Computed values

| crystal | space group | theory | longitudinal wave speed c$_L$ in a polycrystal [km s⁻¹] | transverse sound velocity v$_t$ of the polycrystalline aggregate [km s⁻¹] | Debye temperature from elastic constants [K] |
|---|---|---|---|---|---|
| Al1 Sn1 Zr6 | Pm$\bar{3}$ | PET-OMat-S (machine-learned potential) | 4.720 | 2.471 | 294.5 |